At the HSE06 level, Ca4CdS5 [R3m] shows a lattice contribution to the a-axis thermal conductivity at room temperature (HSE06 + BTE) of 7.83 W m⁻¹ K⁻¹, a lattice thermal conductivity κb at room temperature from HSE06 BTE calculations of 7.83 W m⁻¹ K⁻¹, a HSE06 κph(300 K) along the crystallographic c axis from the Peierls–Boltzmann equation of 2.81 W m⁻¹ K⁻¹, a phonon mean free path at 50% cumulative lattice thermal conductivity at room temperature (BTE, HSE06) of 20.7 nm, an isotopically pure mean κL at room temperature (HSE06, BTE) of 6.24 W m⁻¹ K⁻¹ and a four-phonon scattering fraction for heat-carrying phonons at room temperature (BTE, HSE06) of 11.1 %.